Task: estimate the r²SCAN+rVV10 result for HfCl4 adsorbed on a full inhibitor layer of butylphosphonic acid (bound by BuPO3H2 + OH* → PC4H10O3* + H2O; 0.7 per nm²) on methylated a-SiO$_{2}$ slab modeling SiOCH, bearing 2.8 Si-CH$_{3}$ groups and 1.4 OH groups per nm² (1.45 nm² supercell) (remark: not checked against measurements; one patch of a glass that a learned potential made; the slab may have a lower form).
Answer: molecular ΔE$_{ads}$ (negative for binding) -1.66 eV

Task: estimate the r²SCAN+rVV10 result for antipolar orthorhombic Pbca HfO$_{2}$ with a dysprosium cation fraction of 6.25% and a compensating oxygen-vacancy concentration of 1.56% of O sites (σ = 0, single SQS configuration, Hf$_{30}$Dy$_{2}$O$_{63}$).
Answer: effective number of nearest neighbors of Dy 6.9, average first-shell bond length of Dy 2.293 Å, effective number of nearest neighbors of Hf 6.7, average first-shell bond length of Hf 2.127 Å, effective number of nearest neighbors of O 3.4 and average first-shell bond length of O 2.132 Å

Q: What does scalar-relativistic CCSD(T) give for a two-atom system of uncharged N and Sr in free space (lowest-lying state found, central collision (b = 0), energy in the centre-of-mass frame) (remark: not checked against measurements; less sure, as one determinant describes the pair poorly)?
A: The turning-point distance for a collision energy of 30 eV is 1.069 Å.

Q: What does B3LYP-D4/C-PCM give for the second intermediate in the aqueous cleavage of the Al-O bond of Al(OH)2(H2O)-OSi(OH)3 (a cluster model of a silicate of Al) by HCl (3 further explicit waters, etchant at 1 mol/L, its parts already together, a path on which the metal first binds the new group; at this point: with the bond whole and a new group other than water on the metal)?
A: The distance between the central Al and the leaving O is 2.016 Å, the Al–Cl bond distance (new bond) is 2.324 Å and the bond angle between the newly attached and departing groups is 174 °.

Task: estimate the PBE0-D3(BJ)//ωB97X-D3(BJ) result for the gas-phase dissociative electron attachment e⁻ + SiH2(tBu) → SiH2 + tBu⁻ (remark: not checked against measurements).
Answer: thermochemical onset at 0 K 2.67 eV

Task: estimate the HSE06 on r²SCAN geometries result for an O atom (bonded to 1 Ga and 2 Zn; 3.82 Å from the defect) at an O vacancy (charge +2; the missing O was bonded to 3 In; nearest metals In at 2.2 Å, In at 2.5 Å, Ga at 2.7 Å, Zn at 2.7 Å and Zn at 2.8 Å) in amorphous multicomponent oxide with In, Ga and Zn cations in a mole ratio of 2:1:1 (remark: such values missed their lab check; a learned potential made the glass; includes a lasting rearrangement of the glass).
Answer: oxygen-17 quadrupolar coupling C_Q 4.96 MHz

Q: What does r²SCAN on HSE06 geometries give for a vacancy of Ga in InGaZnO4 (P2/m) (Ga and Zn ordered in rows, charge 0, spin 1/2, about C1 symmetry, nucleus: In with 6 O at 2.12 to 2.34 Å, 2.34 Å from the atom with the most spin) (remark: the state is in doubt)?
A: The C$_{Q}$(¹¹⁵In) is 201 MHz and the local spin population from Voronoi analysis is 0.008 electrons.

Task: estimate the r²SCAN+rVV10 result for tetragonal (P42/nmc) ZrO2 with Cr on 12.5% of the cation sites and compensating vacancies on 3.12% of the O sites (stress-free, one quasi-random Zr28Cr4O62 cell) (remark: the tetragonal cell is distorted, and is tetragonal only on average).
Answer: effective number of nearest neighbors of Cr 5.3, average first-shell bond length of Cr 1.985 Å, effective number of nearest neighbors of Zr 6.6, average first-shell bond length of Zr 2.143 Å, effective number of nearest neighbors of O 3.3 and average first-shell bond length of O 2.124 Å

Q: What does r²SCAN on r²SCAN+rVV10 geometries give for a free-standing (101) film of 8 cation layers cut from polar orthorhombic (Pca21) HfO2 (polar axis c, with 3 H2O taken up on each face per 36 Å² cell) (remark: not checked against measurements; it may have no barrier to the lower form; sensitive to the arrangement of H; only metastable)?
A: The E$_{vac}$ at the face with positive polarisation charge referenced to E$_{vac}$ at the face with negative polarisation charge is -3.11 eV.

Q: What does r²SCAN ΔSCF on r²SCAN+rVV10 geometries give for a surface Zr atom (bonded to 6 O, and to Cl of the adsorbate; 1.3 Å below the adsorbate-free surface's top heavy atom; one of 4 alike) beside reacted SiCl4 (split into Cl3Si (on O and Zr) and Cl (on Zr)) on bare monoclinic ZrO2(-111) (coverage 0.75 per nm²) (remark: its lab check passed, but had no case like this; other products may be lower; less sure for a transition metal in a compound)?
A: The Zr 3d5/2 relative binding energy (substrate line set to zero) is 0.07 eV, the ΔBE_initial(Zr 3d5/2) vs. substrate peak is 0.07 eV and the final-state contribution to the Zr 3d5/2 core-level shift relative to the substrate peak is 0.00 eV.

Q: What does HSE06 give for the copper-zinc pair (Cu$_\text{i}$–Zn$_\text{Si}$) in diamond cubic elemental silicon (Fd-3m) (charge +1, spin 1, about C3v symmetry, nucleus: Zn with 4 Si at 2.27 to 2.56 Å and 1 Cu at 2.34 Å, part of the defect, 2.55 Å from the atom with the most spin) (remark: the ground state is unsure; probably depends on the cell's size)?
A: The ⁶⁷Zn quadrupolar coupling constant C$_{Q}$ is -44.9 MHz, the η$_{Q}$ is 0.00, the local spin population from Voronoi analysis is 0.189 electrons, the site-projected net spin of s character (PAW sphere) is -0.002 electrons, the site-projected net spin of p character (PAW sphere) is 0.079 electrons and the d-projected spin magnetization within the atom's PAW sphere is 0.012 electrons.

Task: estimate the PBEsol result for In-Lu co-doped wurtzite AlN with 4.17% In and 4.17% Lu on the cation sites (σ = 0, single SQS configuration, Al$_{44}$In$_{2}$Lu$_{2}$N$_{48}$) (remark: not checked against measurements).
Answer: a 3.155 Å and unit-cell edge c 5.033 Å